First-principles data

Compound & Symmetry & Method & Reciprocal of the direction-averaged inverse hole effective mass [m0] & Isotropic shear modulus μ (Hill approximation) [GPa] & VRH Young's modulus [GPa] & Largest normal-mode wavenumber at the simulation cell's Brillouin-zone center [cm^-1] & VRH Poisson's ratio & Longitudinal wave velocity of the polycrystalline aggregate [km/s] \\
\hline
BrF$_{3}$K$_{4}$ & Pm-3m, cubic & DFT-LDA & 1.153 & 14.94 & 38.32 & 288.4 & 0.282 & 4.269 \\